Crystal, Space group, System, Method, WF [eV]
KHgBi, P63/mmc, (0001) surface, r²SCAN+rVV10, 2.11